Q: What does r2SCAN+rVV10 give for Rb$_{2}$Te$_{2}$ (space group P$\bar{6}$2m)?
A: The ρ$_{calc}$ is 3.79 g/cm3, the E$_{compound}$ − E$_{competing}$ phases is 31 meV atom⁻¹ and the atomization energy per atom is 2.67 eV/atom.

Task: estimate the r2SCAN meta-GGA result for SrZnB$_{2}$O$_{5}$ (space group C2).
Answer: ρ$_{calc}$ 3.97 g/cm3, E$_{compound}$ − E$_{competing}$ phases 23 meV atom⁻¹ and atomization energy per atom 5.93 eV/atom

Task: estimate the r2SCAN meta-GGA result for Ti3N2 (space group R-3c).
Answer: ρ$_{calc}$ 5.12 g/cm3, E$_{compound}$ − E$_{competing}$ phases 55 meV atom⁻¹, atomization energy per atom 6.35 eV/atom and N(E$_{F}$) 0.39 per eV per atom

Task: estimate the r2SCAN meta-GGA result for Nb$_{16}$Al$_{4}$C$_{12}$O (space group P6$_{3}$/mmc) (treated as non-magnetic).
Answer: ρ$_{calc}$ 6.98 g/cm3, atomization energy per atom 7.15 eV/atom and N(E$_{F}$) 0.27 per eV per atom

Task: estimate the r2SCAN+U result for wolframite-type NiMoO$_{4}$.
Answer: ρ$_{calc}$ 5.70 g/cm3 and E$_{compound}$ − E$_{competing}$ phases -65 meV atom⁻¹

Measurements on LiNiVO4 (spinel, Fd-3m) find a density of 4.328 g/cm³ (X-ray density).
Q: What does r2SCAN+U give for LiNiVO$_{4}$ (space group P4$_{3}$22)?
A: The ρ$_{calc}$ is 4.36 g/cm3 and the E$_{compound}$ − E$_{competing}$ phases is -7 meV atom⁻¹.

Task: estimate the r2SCAN meta-GGA result for MnRh$_{4}$ (space group I4/m).
Answer: ρ$_{calc}$ 11.27 g/cm3, E$_{compound}$ − E$_{competing}$ phases 12 meV atom⁻¹, atomization energy per atom 5.16 eV/atom and N(E$_{F}$) 1.15 per eV per atom

Task: estimate the r2SCAN+rVV10 result for Mg$_{4}$AgIn$_{7}$ (space group C2/m).
Answer: ρ$_{calc}$ 6.19 g/cm3, E$_{compound}$ − E$_{competing}$ phases 42 meV atom⁻¹, atomization energy per atom 2.49 eV/atom and N(E$_{F}$) 0.36 per eV per atom

Task: estimate the r2SCAN+rVV10 result for NbZn$_{2}$Ga (space group P4/mmm).
Answer: ρ$_{calc}$ 8.22 g/cm3, E$_{compound}$ − E$_{competing}$ phases -24 meV atom⁻¹, atomization energy per atom 3.62 eV/atom and N(E$_{F}$) 0.20 per eV per atom

Task: estimate the r2SCAN meta-GGA result for Cd4BeS5 (space group I-4).
Answer: ρ$_{calc}$ 4.54 g/cm3, E$_{compound}$ − E$_{competing}$ phases 25 meV atom⁻¹ and atomization energy per atom 3.15 eV/atom

Task: estimate the r2SCAN meta-GGA result for CuPt-ordered Ga$_{0.5}$Al$_{0.5}$As.
Answer: ρ$_{calc}$ 4.48 g/cm3, E$_{compound}$ − E$_{competing}$ phases 3 meV atom⁻¹ and atomization energy per atom 3.58 eV/atom

Task: estimate the r2SCAN+D4 result for SbAsSe$_{3}$ (space group Pnma).
Answer: ρ$_{calc}$ 5.54 g/cm3 and E$_{compound}$ − E$_{competing}$ phases 17 meV atom⁻¹

Task: estimate the r2SCAN meta-GGA result for Rh$_{5}$Pt$_{2}$ (space group I4/mmm).
Answer: ρ$_{calc}$ 15.14 g/cm3, E$_{compound}$ − E$_{competing}$ phases 14 meV atom⁻¹, atomization energy per atom 5.52 eV/atom and N(E$_{F}$) 1.39 per eV per atom

Q: What does r2SCAN+rVV10 give for NbTe4 (space group P4/ncc)?
A: The ρ$_{calc}$ is 6.75 g/cm3, the E$_{compound}$ − E$_{competing}$ phases is -28 meV atom⁻¹, the atomization energy per atom is 3.74 eV/atom and the N(E$_{F}$) is 0.15 per eV per atom.

Experiment gives BaAl2O4 (P63) a density of 3.99 g/cm³.
Q: What does r2SCAN meta-GGA give for BaAl2O4 (space group P21/c)?
A: The ρ$_{calc}$ is 4.09 g/cm3, the E$_{compound}$ − E$_{competing}$ phases is 6 meV atom⁻¹ and the atomization energy per atom is 6.26 eV/atom.

Experiment gives Ti3GeC2 (P63/mmc) a density of 5.55 g/cm³ (theoretical density from lattice parameters).
Task: estimate the DFT (PBEsol) result for Ti$_{3}$GeC$_{2}$ MAX phase.
Answer: ρ$_{calc}$ 5.54 g/cm3, E$_{compound}$ − E$_{competing}$ phases -9 meV atom⁻¹ and N(E$_{F}$) 0.33 per eV per atom

Experimentally, ZrTe2 (P-3m1) has a density of 6.38 g/cm³.
Task: estimate the r2SCAN+D4 result for 1T-ZrTe$_{2}$.
Answer: ρ$_{calc}$ 6.08 g/cm3, E$_{compound}$ − E$_{competing}$ phases -78 meV atom⁻¹ and N(E$_{F}$) 0.17 per eV per atom

Task: estimate the r2SCAN+rVV10 result for FeCd$_{3}$In$_{8}$Sn$_{4}$As$_{16}$ (space group I$\bar{4}$m2).
Answer: ρ$_{calc}$ 5.61 g/cm3, E$_{compound}$ − E$_{competing}$ phases 25 meV atom⁻¹ and atomization energy per atom 3.14 eV/atom

Task: estimate the r2SCAN meta-GGA result for TmCu2Si2 (space group I4/mmm, No. 139).
Answer: ρ$_{calc}$ 7.70 g/cm3, E$_{compound}$ − E$_{competing}$ phases -96 meV atom⁻¹ and N(E$_{F}$) 0.21 per eV per atom

Task: estimate the r2SCAN meta-GGA result for Sr$_{2}$P$_{2}$S$_{6}$ (space group P2$_{1}$/c).
Answer: ρ$_{calc}$ 2.94 g/cm3, E$_{compound}$ − E$_{competing}$ phases -63 meV atom⁻¹ and atomization energy per atom 4.13 eV/atom

Task: estimate the r2SCAN meta-GGA result for Rb4Ca3F10 (space group I4/mmm).
Answer: ρ$_{calc}$ 3.46 g/cm3, E$_{compound}$ − E$_{competing}$ phases 3 meV atom⁻¹ and atomization energy per atom 4.67 eV/atom

Task: estimate the r2SCAN+U result for Rb$_{7}$KNa$_{4}$Ce$_{4}$F$_{24}$ (space group P1).
Answer: ρ$_{calc}$ 3.96 g/cm3 and E$_{compound}$ − E$_{competing}$ phases 38 meV atom⁻¹

Task: estimate the r2SCAN+rVV10 result for Ta$_{5}$W (space group C2/m).
Answer: ρ$_{calc}$ 17.23 g/cm3, E$_{compound}$ − E$_{competing}$ phases 9 meV atom⁻¹, atomization energy per atom 8.38 eV/atom and N(E$_{F}$) 1.02 per eV per atom

Task: estimate the r2SCAN meta-GGA result for YHf$_{2}$N$_{3}$ (space group P6$_{3}$mc).
Answer: ρ$_{calc}$ 10.85 g/cm3, E$_{compound}$ − E$_{competing}$ phases 24 meV atom⁻¹, atomization energy per atom 7.14 eV/atom and N(E$_{F}$) 0.13 per eV per atom